Calculated properties

HSE06 run on SnIn2Cu2Sb in P-4m2, tetragonal finished: V/N = 22.1 Å³/atom
OFR2 run on MgBa2H6 in P-3m1, trigonal finished: V/N = 13.5 Å³/atom
HSE06+D3 run on GaBrI2 in C2/m, monoclinic, external pressure of 1.5 GPa finished: V/N = 36.7 Å³/atom
HSE06 run on HgNiYGe2 in I-4m2, tetragonal finished: V/N = 18.5 Å³/atom
HSEsol run on GaFeGe in F-43m, cubic (remark: doubtful: a missing or small moment may come from starting with too little spin, or none) finished: V/N = 14.2 Å³/atom
PET-OMAD-S (machine-learned potential) run on Al3GaS4Te2 in Cm finished: V/N = 25.0 Å³/atom
PBEsol+D3(BJ) run on AgSrSi3 in I4mm, tetragonal, +2.4% (110) biaxial strain finished: V/N = 19.0 Å³/atom
HSE06 run on Cu2NiLa in R3m, rhombohedral finished: V/N = 18.3 Å³/atom
HSE06+D3(BJ) run on Pt3MgO8 in R-3m, rhombohedral finished: V/N = 11.4 Å³/atom
PET-OMat-S (machine-learned potential) run on SnAuPr in P6_3mc, hexagonal finished: V/N = 25.8 Å³/atom
OFR2 run on GaNi2Co in P4/mmm, tetragonal finished: V/N = 11.1 Å³/atom
r²SCAN run on PtV3Hf2 in R-3m, rhombohedral, +1.5% strain applied along the [0001] axis finished: V/N = 16.3 Å³/atom